Within LAK, a neutral P vacancy (site 1 of 2) in Al7P2As5 in No. 160 (supercell size: 56 atoms) (remark: doubtful: the moment doesn't fit the electron count, so bands are partly filled on this k-mesh) is found to have a theoretical largest energy gap near the Fermi level of 0.445 eV and a theoretical E_LUMO − E_HOMO of 0.000 eV.

Zn2CdMgO4 in No. 6 was studied in LDA, where its theoretical largest energy gap near the Fermi level equals 0.811 eV and its theoretical E_LUMO − E_HOMO equals 0.811 eV.